Simulation summary

amorphous InGaZnO4 of low density (5.53 g/cm³), mean spectrum of 32 random O atoms, defect-free, 1 eV broadening, energy scale calibrated to ZnO's measured peak / r²SCAN with half a core hole (remark: not checked against measurements; a learned potential made the glass) / σ_abs at the only O K-edge peak: 0.92 Mb
wurtzite SiC, 180° domain wall, (101̄0) wall plane, zigzag polarity-inversion boundary (IDB*), +4% strain along both axes perpendicular to the polar axis / r²SCAN+rVV10 / average silicon bond length within a domain: 1.932 Å / l_av(Si), domain wall: 1.926 Å / Si mean bond length (moving domain wall, transition state): 1.916 Å
free pair of neutral magnesium and gallium atoms, lowest-energy electronic solution found, interaction potential in units of the bare nucleus–nucleus Coulomb energy / scalar-relativistic r²SCAN (remark: not checked against measurements) / screening function at r = 1.8 Å: 0.00112 / screening function at r = 2 Å: 0.000546 / screening function at r = 2.2 Å: 0.000122 / screening function at r = 2.4 Å: -0.000124 / screening function at r = 2.6 Å: -0.000250
Cl occupying the oxygen site in amorphous 4:2:3 In-Ga-Zn oxide / DD-PBE0 (remark: a learned potential made the glass; not checked against measurements; some of its traps are shallow in r2SCAN, and may ionise in a larger cell) / SD of the (+1/-1) CTL over sites: 0.24 eV
a-SiO₂ slab with 4.1 surface OH per nm², reaction [C6H4N3]* + HfCl4 → Cl* + [C6H4N3]HfCl3 at a full inhibitor layer of benzotriazole (bound by benzotriazole + OH* → C6H4N3* + H2O; 2.1 per nm²), less one molecule per cell,, at a gas pressure of 10 Pa, in a 1.45 nm² simulation cell / transition-state theory on ωB97M-V//r²SCAN+rVV10 (remark: not checked against measurements; an unconfirmed saddle; one patch of a glass that a learned potential made; the reference layer relaxed to a lower form; the slab has a lower form; with estimated vibrations) / log10(net TOF / s⁻¹) at 150 °C, without competing reactions: -7.3 / log10(net TOF / s⁻¹) at 250 °C, without competing reactions: -2.7 / log10(net TOF / s⁻¹) at 350 °C, without competing reactions: -0.7
Pca2₁ Hf₀.₅Zr₀.₅O₂ with 12.5% B on cation sites, compensated by vacancies on 3.12% of O sites, zero stress, one Hf₁₄Zr₁₄B₄O₆₂ SQS supercell, best unconstrained minimum-energy path found for switching 32 f.u. / HSE06 on r²SCAN+rVV10 geometries / computed E_g (at the transition state): 5.43 eV
the gas-phase reaction SnCl(OH)3 → Sn(OH)3 + Cl / a collision-limit estimate on ωB97M(2)//PBE0-D3(BJ) (remark: not checked against measurements) / log₁₀ of the upper-bound high-pressure-limit rate coefficient in s⁻¹ at 200 °C: -24.0 / log₁₀ of the upper-bound high-pressure-limit rate coefficient in s⁻¹ at 300 °C: -17.0 / log₁₀ of the upper-bound high-pressure-limit rate coefficient in s⁻¹ at 400 °C: -12.0
gas-phase ion-pair formation e⁻ + WO2H(OiPr) → W(O)H(OiPr)⁺ + O⁻ + e⁻ / r²SCAN-D4//ωB97X-D3(BJ) (remark: not checked against measurements) / thermochemical threshold at 0 K: 13.58 eV
reaction Ru(cymene)(tmm)(g) + 28 O3(g) → Ru(s) + 14 CO2(g) + 10 H2(g) + 28 O2(g), cymene: p-cymene, tmm: trimethylenemethane / ωB97M-V with measured sublimation enthalpies (remark: this method missed its lab check) / heat of reaction at 298 K (ΔH): -110.70 eV
TiO₂ with an amorphous structure, reaction Ti-O + HF → Ti-F + H-O of one molecule with one Ti-O bond, lowest value found among bonds of this type / r²SCAN+rVV10 (remark: barely checked against measurements; a learned potential made the glass; probably about 0.2 eV too low, to judge by coupled cluster on molecules; the search is unsure in glasses with a metal; the molecule may have easier ways to react; the attacked bond doesn't fully break; the energy may include a settling of the glass) / relative TS energy ΔE_TS (w.r.t. the gas-phase reactant and guest-free glass): -0.21 eV
aqueous conversion of [Co(HO2)3(H2O)3]⁻ (octahedral, quartet, ligand bound by 3 O, protonated at O ×3) to [Co(HO2)3(H2O)]⁻ (tetrahedral, quartet, ligand bound by 3 O, protonated at O ×3), balanced by liquid water; ligand, in any protonation state: peroxide / r²SCAN-D4/SMD//B3LYP-D4 with no outer waters (remark: not checked against measurements) / ΔG° at 25 °C: -18.9 kJ mol⁻¹
hydrolysis of the Si–C bond of SiF₃-CH₃ (a low-k organosilicate cluster model) in aqueous solution, associative mechanism in pure water, 3 extra explicit H2O, alternative to the lowest-energy path found / ωB97M-V/SMD//B3LYP-D4 (remark: this method missed its lab check) / Gibbs energy of activation at 25 °C taken as the largest increase from the reactants or any preceding minimum: 153.8 kJ mol⁻¹
N(CH3)2 adsorbed on Si-terminated tetragonal MoSi2(112) precovered with 14.5 Si per nm², 1.65 nm² cell / RPBE//rev-vdW-DF2 (remark: the same calculation in rev-vdW-DF2 missed its lab check on clean surfaces; the surface itself rearranges; the search may have missed a lower arrangement of the layer; the clean surface's cell may differ in width) / adsorption energy difference from the bare surface (positive if weaker): 0.12 eV
GaN, V_N–Sn_Ga, net spin moment: 0 μB for charge +2, 1 μB for charge +1 / HISS + one-dimensional multiphonon theory with HSE06 coupling (remark: from an extrapolated curve; such values missed their lab check badly, and real capture can be far faster) / electron capture cross-section σ_n at 300 K via direct multiphonon emission, defect charge q = +2 before capture: 1.1e-14 cm²
O interstitial in an amorphous In-Ga mixed oxide (In:Ga = 3:1 by moles of metal), at a site where it rests at charge 0 as a peroxide ion, with O bonded to Ga at 2.03 Å, Ga at 2.03 Å, In at 2.22 Å, and O bonded to In at 2.25 Å, In at 2.29 Å, Fermi level at the conduction band minimum, against ½O2 / HSE06 (remark: a learned potential made the glass; not checked against measurements, and a related check on crystals missed; one site in one model) / ΔE_f (charge 0): 0.95 eV / ΔE_f (charge -2): -0.65 eV
O vacancy at the 180° domain boundary on the (010) plane in polar Pca2₁ HfO₂, Pbca-like wall, tetragonal distortion reversed, polar layers in registry, charge state +2, defect at (0.25, 0.25, 0.25) in the nonpolar parent cell, 4-fold coordinated O site, one defect per 53 Å² of wall area / HSE06 on r²SCAN+rVV10 geometries (remark: not checked against measurements; uncorrected for its images' field, which can attract the wall) / magnitude of the energy change of the defect from one domain to the other: 0.000 eV
substitutional Co on Al sites at the θ-CuAl₂ (101)[010] symmetric tilt boundary, 1.08 solute atoms/nm² / LDA + Landauer transport (remark: the same calculation in r2SCAN missed its lab check on pure metals' clean boundaries; a lower structure of the clean boundary exists; what a magnetic solute adds depends strongly on the functional; the functionals differ on the solute's moment; may not be converged; its magnetic state is unsure) / spin-up specific resistance: 1.34 fΩ m² / RA_↓: 1.34 fΩ m²
bare W(110) against amorphous Si₃N₄ having 4.3 NH₂ and 4.3 NH sites per nm², initial uptake of tetrakis(dimethylamido)hafnium after the inhibitor 1,3-diisopropylimidazol-2-ylidene (100 Pa; a full layer wherever it stays), precursor pressure at the surface 10 Pa / transition-state theory on rev-vdW-DF2//r²SCAN+rVV10 (no better than guessing on published processes) (remark: this method missed its lab check on sticking probabilities; first steps on ideal surfaces, not a film's selectivity; one patch of a glass that a learned potential made; the slab has a lower form; this approach missed its lab check on selectivity; uptake on W(110) may be too high) / log10 of the W(110)/Si₃N₄ uptake rate ratio at 150 °C: -2.9 / log10 of the W(110)/Si₃N₄ uptake rate ratio at 250 °C: -2.4 / log10 of the W(110)/Si₃N₄ uptake rate ratio at 350 °C: -2.0
Si, Clᵢ–S_Si, charge 0, spin 1/2, about Cs symmetry, nucleus: Si with 4 Si at 2.35 to 2.36 Å, 5.57 Å from the atom with the most spin / HSE06 (remark: the isotropic part lacks core polarization) / ²⁹Si HFC A_xx (principal value of smallest magnitude): -37.3 MHz / median-magnitude eigenvalue of A(²⁹Si): -38.0 MHz / ²⁹Si HF tensor principal value A_ii (largest in magnitude): -43.7 MHz
tetragonal (P42/nmc) ZrO2 with Nd on 18.8% of the cation sites and compensating vacancies on 4.69% of the O sites, stress-free, one quasi-random Zr26Nd6O61 cell / LDA (remark: not checked against measurements; the tetragonal cell is distorted, and is tetragonal only on average; nearer to cubic than to tetragonal; 4f levels left out) / computed E_g (counting any defect levels): 3.60 eV
t-Hf₀.₅Zr₀.₅O₂ (001) slab in vacuum (P42/nmc, 6 cation layers), cations ordered in alternating Hf and Zr planes, 2 HCl added to each face of the 26 Å² surface cell, Miller indices for a 3.6 × 3.6 × 5.2 Å cell / r²SCAN+rVV10 (remark: not checked against measurements) / vertical distance from cation layer 1 to cation layer 2, counted from the surface and averaged over the upper and lower faces: 2.563 Å / vertical distance from cation layer 2 to cation layer 3, counted from the surface and averaged over the upper and lower faces: 2.592 Å / vertical distance from cation layer 3 to cation layer 4, counted from the surface and averaged over the upper and lower faces: 2.592 Å
Rh (fcc) sigma-9 (114)[11̄0] symmetric tilt boundary containing Al, one solute per 1.23 nm² of boundary area / r2SCAN (remark: this method missed its lab check) / lowest segregation energy, referenced to a substitutional site in bulk Rh (negative values favour segregation): -0.18 eV
β-Si₃N₄, Ga_Si, net spin moment: 1 μB for charge 0, 0 μB for charge -1 / r2SCAN (remark: such values missed their lab check) / energy of the effective phonon mode at charge 0, 1D configuration coordinate for the 0/-1 transition: 39 meV / lattice relaxation energy in charge state -1, starting from the relaxed structure of charge state 0: 0.56 eV / Huang–Rhys factor on the q = -1 potential energy surface, starting from the q = 0 structure: 7.1 / energy of the effective phonon mode at charge -1, 1D configuration coordinate for the 0/-1 transition: 63 meV / 0 K emission peak width (FWHM) for capture of a CBM electron by the 0 charge state: 0.58 eV
amorphous In-Ga-Zn-O (In:Ga:Zn = 4:1:1), In atom (bonded to 6 O; 3.77 Å from the defect) (the higher in coupling of 2 such) at an O vacancy (charge +2; the missing O was bonded to 2 In, 1 Ga and 1 Zn; nearest metals Ga at 2.3 Å, In at 2.3 Å, In at 2.5 Å, Zn at 2.7 Å and In at 3.6 Å) / LAK on r²SCAN geometries (remark: such values missed their lab check, which had only other elements; a learned potential made the glass; includes a lasting rearrangement of the glass) / QCC C_Q for In-115: 279 MHz